At the SCAN+rVV10 level, Ti3Fe (Immm) shows a density of states N(E) averaged over approximately EF ± 0.2 eV of 0.971 states/eV per atom and a mean Fermi velocity ⟨vF⟩ of 2.426 10⁵ m/s.
According to HSE06 hybrid DFT, Ti3Sn (Pm-3m) has a density of states N(E) averaged over approximately EF ± 0.2 eV of 0.838 states/eV per atom and a mean Fermi velocity ⟨vF⟩ of 2.222 10⁵ m/s.
At the r2SCAN meta-GGA level, TaNb2Mo5 (I4/mmm) shows a density of states N(E) averaged over approximately EF ± 0.2 eV of 0.479 states/eV per atom.
According to PBEsol+SOC, NiIr7 (Fm-3m) has a density of states N(E) averaged over approximately EF ± 0.2 eV of 1.152 states/eV per atom, a max. atomic spin moment ms of 0.757 μ_B and a highest atom-resolved orbital moment mL in absolute value of 0.023 μ_B.
At the DFT-LDA level, Nb2GaAl3 (R-3m) shows a density of states N(E) averaged over approximately EF ± 0.2 eV of 0.552 states/eV per atom.
At the HSE06 hybrid DFT level, Ni5Al (Cmmm) shows a density of states N(E) averaged over approximately EF ± 0.2 eV of 0.204 states/eV per atom, a degree of spin polarisation around EF of 15.22 % and a max. atomic spin moment ms of 0.815 μ_B.
According to rVV10, Hf3S2Se2Te2 (P3m1) has a density of states N(E) averaged over approximately EF ± 0.2 eV of 0.233 states/eV per atom.
At the DFT-LDA level, ScCuZnAl (F-43m) shows a density of states N(E) averaged over approximately EF ± 0.2 eV of 0.279 states/eV per atom and a mean Fermi velocity ⟨vF⟩ of 8.161 10⁵ m/s.
At the DFT (PBEsol) level, Sb3Al2PAs4 (R3m) shows a density of states N(E) averaged over approximately EF ± 0.2 eV of 0.314 states/eV per atom.
At the r2SCAN+rVV10 level, CaCd2PdPt (Cmcm) (remark: doubtful) shows a density of states N(E) averaged over approximately EF ± 0.2 eV of 0.315 states/eV per atom.
According to HSE06 hybrid DFT, VPdGa2 (P4/mmm) (on the lattice of VNiGa2) has a density of states N(E) averaged over approximately EF ± 0.2 eV of 0.366 states/eV per atom and a mean Fermi velocity ⟨vF⟩ of 5.312 10⁵ m/s.
At the DFT (PBEsol) level, Rh2In3 (P-3m1) (-0.8% [0001] uniaxial strain) shows a density of states N(E) averaged over approximately EF ± 0.2 eV of 0.648 states/eV per atom, an E(ε) − E(0) of 0.749 meV atom⁻¹ and a uniaxial stress σ (positive in tension) of -1.686 GPa.
At the r2SCAN+rVV10 level, Ca2Pd2Zn (Immm) shows a density of states N(E) averaged over approximately EF ± 0.2 eV of 0.375 states/eV per atom.
According to HSE06 hybrid DFT, PdAuNiSn (P3m1) (fixed InAuNiSn cell) has a density of states N(E) averaged over approximately EF ± 0.2 eV of 0.343 states/eV per atom and a mean Fermi velocity ⟨vF⟩ of 6.465 10⁵ m/s.
At the r2SCAN meta-GGA level, MoNbCu3Al3 (P4mm) shows a density of states N(E) averaged over approximately EF ± 0.2 eV of 0.622 states/eV per atom.
According to mBEEF, ZrNbRe2 (P4/mmm) ([100], [001] shear strain component = +2.25%) has a density of states N(E) averaged over approximately EF ± 0.2 eV of 0.561 states/eV per atom, a mean Fermi velocity ⟨vF⟩ of 5.643 10⁵ m/s, an E(ε) − E(0) of 2.495 meV atom⁻¹ and a shear stress of 2.203 GPa.
According to r2SCAN meta-GGA, MnCo5Ni2 (I4/mmm) has a density of states N(E) averaged over approximately EF ± 0.2 eV of 0.561 states/eV per atom, a degree of spin polarisation around EF of -51.09 % and a max. atomic spin moment ms of 3.471 μ_B.
At the HSE06 hybrid DFT level, AgCuAl6 (P4/mmm) shows a density of states N(E) averaged over approximately EF ± 0.2 eV of 0.309 states/eV per atom.
According to AM05, Mn5Si (Cmmm) has a density of states N(E) averaged over approximately EF ± 0.2 eV of 1.226 states/eV per atom, a degree of spin polarisation around EF of 44.85 % and a max. atomic spin moment ms of 2.205 μ_B.
According to AM05, AuPd3 (I4/mmm) (fixed AuCu3 cell) has a density of states N(E) averaged over approximately EF ± 0.2 eV of 1.283 states/eV per atom and a mean Fermi velocity ⟨vF⟩ of 3.152 10⁵ m/s.
According to rev-vdW-DF2, Z-phase TaCrN (P4/nmm) (biaxial ε∥ = +0.5%, (100) plane) has a density of states N(E) averaged over approximately EF ± 0.2 eV of 0.357 states/eV per atom, an E(ε) − E(0) of 0.847 meV atom⁻¹ and an average in-plane normal stress (+ tensile, − compressive) of 2.675 GPa.
At the r2SCAN meta-GGA level, ZnPb2SnTe4 (P2/m) shows a density of states N(E) averaged over approximately EF ± 0.2 eV of 0.117 states/eV per atom.
At the DFT-LDA level, Cu2ZnPbSe4 (I-42m) shows a density of states N(E) averaged over approximately EF ± 0.2 eV of 0.303 states/eV per atom.
At the DFT (PBEsol) level, YRu2P2 (I4/mmm) shows a density of states N(E) averaged over approximately EF ± 0.2 eV of 0.384 states/eV per atom.
According to r2SCAN meta-GGA, Pt (Im-3m) has a density of states N(E) averaged over approximately EF ± 0.2 eV of 0.912 states/eV per atom, a mean Fermi velocity ⟨vF⟩ of 7.255 10⁵ m/s and a ΔE vs. FCC of 103.8 meV atom⁻¹.
According to DFT-LDA, Zr3S4Te2 (P-3m1) (biaxial ε∥ = -0.5%, (0001) plane) has a density of states N(E) averaged over approximately EF ± 0.2 eV of 0.281 states/eV per atom, an E(ε) − E(0) of 0.417 meV atom⁻¹ and an average in-plane normal stress (+ tensile, − compressive) of -0.551 GPa.
At the DFT (PBEsol) level, AgGeBi (P3m1) (fixed AuGeBi cell) shows a density of states N(E) averaged over approximately EF ± 0.2 eV of 0.448 states/eV per atom and a mean Fermi velocity ⟨vF⟩ of 9.683 10⁵ m/s.
According to PBEsol+SOC, B20 PtAl (P2_13) (biaxial ε∥ = -0.8%, (111) plane) has a density of states N(E) averaged over approximately EF ± 0.2 eV of 0.207 states/eV per atom.
At the optB88-vdW level, Hf2Ta2CN3 (P4mm) shows a density of states N(E) averaged over approximately EF ± 0.2 eV of 0.325 states/eV per atom.
At the HSE06 hybrid DFT level, Mo2CuRh (P4/mmm) shows a density of states N(E) averaged over approximately EF ± 0.2 eV of 0.784 states/eV per atom and a mean Fermi velocity ⟨vF⟩ of 4.547 10⁵ m/s.
At the OFR2 level, RbCoSe2 (I-4m2) shows a density of states N(E) averaged over approximately EF ± 0.2 eV of 0.887 states/eV per atom.
At the r2SCAN+rVV10 level, GaSb (Fm-3m) shows a density of states N(E) averaged over approximately EF ± 0.2 eV of 0.523 states/eV per atom and a mean Fermi velocity ⟨vF⟩ of 11.73 10⁵ m/s.